Compound & Method & Te-Cl bond distance to the departing ligand in the reactant complex [Å] & Summed Wiberg-Mayer bond order to the departing ligand & Relaxed stretching force constant of the bond being broken [N/m] & Total Bader charge of the departing ligand in the reactant complex [e] & Electronic dissociation energy with fragments kept at their geometries in the reactant [kJ mol⁻¹] \\
\hline
gas-phase reaction TeCl2 → TeCl + Cl & PBE0-D3(BJ) & 2.319 & 0.91 & 239 & -0.45 & 279 \\